First-principles data

Bi<sub>2</sub>Ca<sub>3</sub>La<sub>2</sub>O<sub>12</sub>Sr [P1, No. 1]; r2SCANh; heat of formation: -2.63 eV/atom
La<sub>2</sub>LiSn<sub>6</sub> [Cmmm, No. 65]; r²SCAN; heat of formation: -0.55 eV/atom